{"compound": "amorphous Si₃N₄ film surface with NH₂ and NH site densities of 4.3 and 4.3 nm⁻², respectively", "system": "reaction [C4H11O3Si]* + Mo(CO)6 → [C4H11O3Si]Mo(CO)5* + CO at a full inhibitor layer of butyltrihydroxysilane (bound by Si(nBu)(OH)3 + NH2* → SiC4H11O3* + NH3; 3.4 per nm²), 1.16 nm² surface unit cell, gas-phase pressure of 10 Pa", "method": "transition-state theory on optB88-vdW//r2SCAN+rVV10", "remark": "not checked against measurements; from a constrained structure, not a true saddle; its edge-sharing tetrahedra may be unusually reactive; one patch of a glass that a learned potential made; the separated products may be too high; the slab has a lower form; with estimated vibrations", "log10 of the net turnover frequency in s⁻¹ at 150 °C, neglecting competing reactions": -13.5, "log10 of the net turnover frequency in s⁻¹ at 250 °C, neglecting competing reactions": -11.0, "log10 of the net turnover frequency in s⁻¹ at 350 °C, neglecting competing reactions": -9.2}
{"compound": "the reaction Mo(N(CH3)2)* → Mo(CH3NCH2)* + H* on Mo(321)", "method": "harmonic transition-state theory on r2SCAN+rVV10//rev-vdW-DF2", "remark": "the same calculation in rev-vdW-DF2 missed its lab check on barriers", "log10 of the forward rate coefficient in s⁻¹ at 200 °C": 8.7, "log10 of the forward rate coefficient in s⁻¹ at 300 °C": 9.3, "log10 of the forward rate coefficient in s⁻¹ at 400 °C": 9.8, "log₁₀(k_−1/s⁻¹), reverse step, per site with θ = 1 for each reacting adsorbate, T = 300 °C": 1.0}
{"compound": "pristine Ir(111)", "system": "B atom (bonded to 3 H, and to 3 Ir of the surface) of intact adsorbed BH3, areal coverage of 0.98 per square nanometer", "method": "PBEsol ΔSCF on r2SCAN+rVV10 geometries", "remark": "its lab check passed, but had no case like this; at best metastable, as a reacted form is lower", "B 1s core-electron binding energy (CEBE) from EF on a scale anchored to one measured line [eV]": 189.34}
{"compound": "Si impurity at the Sigma 11 (113) symmetric tilt boundary about [11̄0] in fcc Cu", "system": "areal solute density 1/0.85 nm⁻²", "method": "r2SCAN", "remark": "not checked against measurements", "surface binding energy of the solute relative to a substitutional site in bulk Cu, negative for binding, at the most stable site on either fracture surface [eV]": -0.47}
{"compound": "the reaction CH2NH* → CHNH* + H* on Si/Ti-terminated Ti5Si3(0001)", "method": "optB88-vdW//rev-vdW-DF2", "remark": "not checked against measurements; the program warned about an electronic state", "ΔE_rxn (species adsorbed separately) [eV]": -1.51}
{"compound": "ligand-exchange pathway from RuF₅ + BH₃ to RuHF₄ + BH₂F in the gas phase", "method": "ωB97X-D3(BJ)", "ΔrS(298 K, 1 bar) [J/(mol K)]": 16.5, "zero-point energy correction to the reaction enthalpy [kJ/mol]": 4.0}
{"compound": "an isolated pair of neutral Sn and Hf atoms", "system": "lowest electronic state found, the interaction energy over the bare nuclei's repulsion", "method": "scalar-relativistic r2SCAN", "remark": "not checked against measurements; lacks spin-orbit coupling, which matters here", "V(r)/[Z₁Z₂e²/(4πε₀r)] at a separation of 1.8 Å": 0.000299, "V(r)/[Z₁Z₂e²/(4πε₀r)] at a separation of 2 Å": 8.62e-05, "V(r)/[Z₁Z₂e²/(4πε₀r)] at a separation of 2.2 Å": -3.04e-05, "V(r)/[Z₁Z₂e²/(4πε₀r)] at a separation of 2.4 Å": -8.55e-05}
{"compound": "a-InGaZnO (In:Ga:Zn = 1:1:4)", "system": "O atom (bonded to 1 Ga and 3 Zn; 2.67 Å from the defect) at interstitial H (charge -1; as H on metal; nearest metals Zn at 1.7 Å, Zn at 1.8 Å, Zn at 2.2 Å, Zn at 2.7 Å and Zn at 2.9 Å)", "method": "HSE06 on r2SCAN geometries", "remark": "such values missed their lab check; a learned potential made the glass; usually not the lowest form at this charge", "oxygen-17 quadrupolar coupling C_Q [MHz]": -1.47}
{"compound": "electron-attachment-induced fragmentation of vapor-phase RhCl(CO)₂ into Rh(CO)₂⁻ and neutral Cl", "method": "CCSD(T)//ωB97X-D3(BJ)", "remark": "not checked against measurements", "reaction threshold energy from thermochemistry at 0 K [eV]": 1.51}
{"compound": "Al", "space_group": "Fm-3m", "system": "(557) surface, unreconstructed, vicinal to (111)", "method": "LDA on rescaled PBEsol geometries", "remark": "not checked against measurements", "specific surface energy [J/m^2]": 1.1, "observed": "Al (Fm-3m): mean surface energy = 1.1 J/m² (300 K, approximate)"}
{"compound": "dissociation of gaseous RhO(OH)₂ into RhO(OH) and OH", "method": "CCSD(T)//ωB97X-D3(BJ)", "remark": "not checked against measurements; some of this molecule's thresholds have a large triples correction", "bond dissociation energy D_0 [eV]": 3.12}
{"compound": "scission of the Si-N bond of SiF₃-N(SiH₃)₂ (a Si3N4 model cluster) by H₂PO₄⁻ in aqueous solution", "system": "extra explicit waters: 3, etchant: 1 M, mechanism: associative", "method": "ωB97M-V/SMD//B3LYP-D4", "remark": "this method missed its lab check; the vibrations don't confirm a saddle", "electronic energy of the fifth transition state relative to the separated reactants (H transfer) [kJ/mol]": -85.3}
{"compound": "SiHI₂* → SiHI* + I* on the Si-terminated CoSi₂(111) surface", "method": "harmonic transition-state theory on RPBE//rev-vdW-DF2", "log10 of the forward rate coefficient in s⁻¹ at 200 °C": 11.9, "log10 of the forward rate coefficient in s⁻¹ at 300 °C": 12.0, "log10 of the forward rate coefficient in s⁻¹ at 400 °C": 12.1, "log₁₀(k_−1/s⁻¹), reverse step, per site with θ = 1 for each reacting adsorbate, T = 300 °C": 7.9}
{"compound": "MgO", "space_group": "Fm3̄m", "system": "B-vacancy pair (B(Mg)–V(Mg)), charge-state-specific ground-state geometry", "method": "HSE06", "remark": "the supercell may bias an open shell's anisotropy; not checked against measurements", "thermodynamic transition level ε(+1/0) relative to the valence band maximum at a hydrostatic volumetric strain of -1.5% [eV]": 0.489, "thermodynamic transition level ε(+1/0) relative to the valence band maximum at a hydrostatic volumetric strain of +1.5% [eV]": 0.608, "defect level (+1/0) above Ev with -2% biaxial strain in the (001) plane, in the energetically preferred orientation [eV]": 0.432, "thermodynamic transition level (+1/0) relative to the valence band maximum, uniaxial stress along [110] giving -1% strain, energetically preferred orientation [eV]": 0.497, "thermodynamic transition level (+1/0) relative to the valence band maximum, uniaxial stress along [110] giving +1% strain, energetically preferred orientation [eV]": 0.549}
{"compound": "tin-doped tetragonal ZrO₂ (P42/nmc) with 3.12% of cation sites taken by Sn and 1.56% of O sites empty without charge compensation", "system": "relaxed lattice parameters and positions (zero stress), one Zr₃₁SnO₆₃ SQS, no configurational averaging", "method": "r2SCAN+rVV10", "volume per cation [Å^3]": 33.64}
{"compound": "non-crystalline InGaZnO₄", "system": "O atom (bonded to 4 Zn; 3.91 Å from the defect) at interstitial H (charge -1; as a hydroxyl; nearest metals Ga at 2.4 Å, Zn at 2.6 Å, In at 2.8 Å, Ga at 3.1 Å and Zn at 3.3 Å)", "method": "HSE06 on r2SCAN geometries", "remark": "such values missed their lab check; a learned potential made the glass; metals trap two of the electrons, and in HSE06 such forms are almost never as stable as charge +1; includes a lasting rearrangement of the glass", "oxygen-17 quadrupolar coupling C_Q [MHz]": -1.79}
{"compound": "reaction CaH₂(g) → CaH(g) + H(g)", "method": "r2SCAN-D4//ωB97X-D3(BJ)", "remark": "not checked against measurements", "bond dissociation energy D_0 [eV]": 2.45}
{"compound": "zinc-blende GaP", "space_group": "F4̄3m", "system": "P-site S (S(P)), charge state +1", "method": "HSE06", "S–Ga interatomic distance (4 closest Ga neighbours) [angstrom]": 2.45, "longitudinal force constant ΦL(S–Ga) for the 4 Ga atoms nearest to S [eV/Å²]": 2.7}
{"compound": "Al2O3", "system": "recoiling Al atom, corundum structure, bonded to 6 O, 190-atom cell at 0 K, kicked about 3° off the line of one of its bonds, towards that neighbour, 3° from pointing at a bonded neighbour, 115° from the c axis, on a line that passes 0.1 Å from the O atom 1.9 Å ahead", "method": "r2SCAN molecular dynamics", "remark": "this method missed its lab check in oxides", "Ed (any lasting lattice damage) [eV]": 37.4, "displacement threshold energy Ed for creating a Frenkel pair of any atom [eV]": 37.4}
{"compound": "InP", "space_group": "F-43m", "system": "Ti on In's site at the intrinsic stacking fault on (111), charge +1", "method": "r2SCAN (VASP)", "remark": "not checked against measurements; uncertain by about 0.005 eV from the potential step across the fault", "dopant segregation energy at the site closest to the fault plane, taken from the side of the polar fault with the lower dopant energy, negative values meaning segregation is favored [eV]": -0.027}
{"compound": "the gas-phase reaction MoO2Br2 + Si(OOH)(OSiH3)3 → MoO(OOSi(OSiH3)3)(OH)Br2", "system": "second reactant: a molecular model of a hydroperoxide; surface modeled: silica", "method": "transition-state theory with Eckart tunneling on r2SCAN-D4//ωB97X-D3(BJ)", "remark": "not checked against measurements; another of the model's groups binds in the highest saddle, which may lie too low", "decadic logarithm of the reaction rate constant in cm³ per molecule per second at 100 °C in the high-pressure limit": -22.4, "decadic logarithm of the reaction rate constant in cm³ per molecule per second at 200 °C in the high-pressure limit": -21.4, "decadic logarithm of the reaction rate constant in cm³ per molecule per second at 300 °C in the high-pressure limit": -20.7, "decadic logarithm of the reaction rate constant in cm³ per molecule per second at 400 °C in the high-pressure limit": -20.2}
{"compound": "interstitial C at the metastable form of the coincidence interface of Si-terminated NiSi2(111) with N-terminated TiN(111)", "system": "solute coverage 1 atom per 0.88 nm², 7:12 coincidence cell, 10.9° rotation, TiN strained -2.8% and -2.8%", "method": "PBEsol", "remark": "the same calculation in r2SCAN missed its lab check; an idealized interface, with no sites tried inside the TiN; the clean interface may be only metastable; the conductor would break within itself first; the fracture surfaces are metastable", "effect of solute on work of separation, per solute atom, Rice-Wang (positive = cohesion-enhancing, negative = embrittling), TiN-side fracture surface carrying the solute [eV]": -1.57}
{"compound": "C-on-Se substitutional defect in suspended monolayer 2H-WSe₂ subjected to 4% equibiaxial tension", "method": "HSE06", "q at EF = E_VBM + Eg/2 [e]": 0.00, "highest stable charge state [e]": 0.00, "most negative thermodynamically stable charge [e]": -1}
{"compound": "an extra Ta atom in amorphous WSi2", "system": "relaxed from the largest voids, mean over sites", "method": "r2SCAN", "remark": "a learned potential made the glass", "Bader effective charge of Ta at the easiest hop's saddle, positive for electron loss [e]": 0.93, "Bader volume of Ta at the saddle point of the lowest-barrier hop [Å^3]": 14.9, "local magnetic moment of Ta at the transition state of the lowest-barrier jump [Bohr magnetons]": 0.0, "shortest interatomic distance to Ta at the saddle point of the minimum-barrier jump [angstrom]": 2.50}
{"compound": "GaN(0001), with three Cl for every four top Ga atoms", "system": "etch step *GaCl + *N + HF(g) + HF(g) → *GaCl-F + *N-H + HF(g) (HF splitting its H-F bond over GaCl and N, with a second HF as the proton's relay), at one NGa₄ unit with initial-state N–Ga distances of 1.93, 1.94, 1.95 and 1.98 Å, lateral cell area 1.05 nm²", "method": "RPBE//r2SCAN+rVV10", "remark": "not checked against measurements; a higher saddle may lie on the way; other bonds change too; the polar slab has an unscreened field; the saddle covers only a later part of the step", "intrinsic barrier from the adsorbed state [eV]": 1.95, "ΔETS (relative to the separated reactants) [eV]": 2.25, "largest cumulative energy rise from any state to a later one on the reaction and desorption pathway [eV]": 2.25}
{"compound": "H₂O + Ga(OH)₂(SbH₂)(H₂O) reaction yielding Ga(OH)₃(H₂O) + SbH₃ in water", "system": "1 M in pure H2O, no dissociation, no explicit solvent waters", "method": "r2SCAN-D4/SMD//B3LYP-D4", "remark": "checked against only a few measurements", "reaction free energy at 25 °C [kJ/mol]": 0.5}
{"compound": "Si₀.₅Ge₀.₅(100)-(2×1), initially with one H on each dimer atom, in which 0.8 H per nm² have been swapped for I", "system": "reaction H(surface) + HI(g) → I(surface) + H2(g), simulation cell with a 1.23 nm² cross-section parallel to the surface", "method": "r2SCAN+rVV10", "remark": "this method missed its lab check on metals; one random arrangement of the alloy", "mean reaction energy between zero coverage and this coverage [eV]": -1.01}
{"compound": "zincblende Ga₀.₇₅Sc₀.₂₅N with 2.08% Y cation substitution", "system": "relaxed lattice parameters and positions (zero stress), one Ga₃₅Sc₁₂YN₄₈ SQS, no configurational averaging", "method": "HSE06 on r2SCAN+rVV10 geometries", "remark": "not checked against measurements", "E_VBM − E_VBM(wurtzite), aligned at the anions [eV]": -0.14, "ΔEc relative to wurtzite (anion-aligned) [eV]": -0.21}
{"compound": "Ge(111):Br", "system": "reaction H(g) + Br* → HBr(g) (abstraction by a radical) at a surface Ge atom, cell cross-section 1.25 nm² parallel to the surface", "method": "HSE06-D3(BJ)//r2SCAN+rVV10 with a ωB97M-V cluster correction", "remark": "r2SCAN+rVV10 missed its lab check on barriers; no saddle was found", "max(Ej − Ei) over all states i and later states j of the reaction path, including the desorbed state [eV]": 0.38}
{"compound": "HfO₂(1̄11) (monoclinic, hydroxylated, 2.3 terminal OH nm⁻² + 2.3 bridging OH nm⁻²)", "system": "N atom (bonded to H and 2 C; donating an H bond to O) of intact adsorbed pyrrole, areal coverage of 0.76 per square nanometer", "method": "PBEsol ΔSCF on r2SCAN+rVV10 geometries", "remark": "its lab check passed, but had no case like this", "N 1s BE (vs. E_vac of the adsorbate-free surface, one-point calibration to experiment) [eV]": 405.12}
{"compound": "gaseous GaMe3(PH3)", "method": "PBE0-D3(BJ)", "Ga-C bond length (central atom to ligand) [angstrom]": 1.980, "Ga-P bond length (central atom to ligand) [angstrom]": 2.641, "IAO charge on the central Ga [e]": 0.74, "net atomic charge of the central gallium atom by Bader partitioning [e]": 1.29}
{"compound": "a-SiO₂ surface, OH coverage 4.1 nm⁻²", "system": "reaction O-H* + SiMe3(NC4H8) → O-SiMe2(NC4H8)* + CH4 (first ligand exchange), cell cross-section 1.45 nm² parallel to the surface", "method": "RPBE//r2SCAN+rVV10", "remark": "not checked against measurements; one patch of a glass that a learned potential made; the reference surface relaxed to a lower form", "adsorption energy before reaction (negative if bound) [eV]": -0.12, "ΔE_rxn from the separated reactants to the separated products [eV]": -1.22, "best-site reaction energy including product desorption, from separated reactants to separated products (best of the sites found) [eV]": -1.23, "ΔE_rxn from the separated reactants to the adsorbed products, prior to desorption [eV]": -1.04, "E_des (product) [eV]": -0.17}